1. Sc4SbTeSe2 in P2/m: LAK density of states within about 0.4 eV of the Fermi level 0.520 states/eV per atom
2. Rb3Li2I5 in Immm, (010) surface, 12.2 Å film: r2SCAN+D3(BJ)-ATM electron affinity 1.5 eV
3. purple plague (AuAl2) in Fm-3m, Au-site Re, 1 in 16: HSE06 (remark: doubtful) density of states within about 0.4 eV of the Fermi level 0.331 states/eV per atom
4. PdNi2Zn3, (110) slab, about 8 Å thick: HSE06 (remark: doubtful) work function 4.3 eV
5. (110) BaMnAs2O8 surface in C2/m, 8.9 Å film: r2SCAN (remark: not the ground state) ionization potential 6.6 eV
6. Ti5Rh4Pt in P4/mmm: r2SCAN+D3(BJ) density of states within about 0.2 eV of the Fermi level 1.072 states/eV per atom
7. Cd2SnPbPAs3 in P1: WC volume 28 Å³ per atom
8. HgZn2Te3 in I-4m2: Stillinger-Weber (force field) shear modulus (Hill average) 17.69 GPa, Young's modulus (Hill average) 47.30 GPa, elastic constant C11 77.28 GPa, elastic constant C12 31.34 GPa, elastic constant C13 37.99 GPa, elastic constant C33 66.23 GPa
9. ordered Cd0.75Hg0.25S in Pm-3m: PBEsol (remark: doubtful) extinction coefficient at 589 nm 0.289
10. (11-20) CdAlSbSe surface in R3m, 15.2 Å film: mBEEF electron affinity 4.1 eV
11. (010) Cd4HgS4Se surface in Imm2, 8.3 Å film: TASK ionization potential 5.8 eV
12. (11-20) lutetium oxyselenide surface in P63/mmc, 3.7 Å film: r2SCAN ionization potential 6.0 eV
13. (100) Zr2Sn surface in P4/nmm, 4.1 Å film: HSE06 density of states within about 0.2 eV of the Fermi level 0.814 states/eV per atom
14. Cu2ZrSe3 in P21/m: PET-OMat-S+D3(BJ) (machine-learned potential) bulk modulus 42 GPa
15. (101) Pt4GaSn surface in P4/mmm, 3.4 Å film: r2SCAN mean distance to the nearest neighbour 2.524 Å, distance between the film's outermost nuclei 2.616 Å, shortest distance between two atoms 2.410 Å
16. Au3CuSn3 in R-3: r2SCAN calculated band gap 0.0 eV
17. (100) Fe2AlB2 surface in P4/mbm, 8.3 Å film: HISS (remark: doubtful) work function 4.7 eV
18. (11-20) BaOsF6 surface in R-3m, 3.8 Å film: PBEsol surface energy 0.2 J/m²
19. BeCd3S4 in P-43m: DD-RSH-CAM calculated widest gap near the Fermi level 3.240 eV, calculated gap between filled and empty levels 3.240 eV
20. SiGeO4 in Cmmm, (010) surface, 12.3 Å film: r2SCAN+rVV10 (remark: doubtful: it includes the strain energy of another functional's geometry) surface energy 1.5 J/m²
21. PdIn2 in I4/mcm, neutral In-on-Pd antisite, 24-atom cell: HSE06 density of states within about 0.4 eV of the Fermi level 0.353 states/eV per atom
22. (10-10) BaLaTe2 surface in R-3m, 5.4 Å film: PBEsol calculated band gap 0.0 eV
23. MgRuIrGe in F-43m, neutral Ru-on-Ir antisite, 32-atom cell: PBEsol density of states within about 0.4 eV of the Fermi level 0.540 states/eV per atom
24. ordered Ge1.5Si5.5C in P1, C-site P (next to 4 Si), 1 in 4: PBEsol (remark: doubtful: the cell isn't fully relaxed) substitution energy -1.4 eV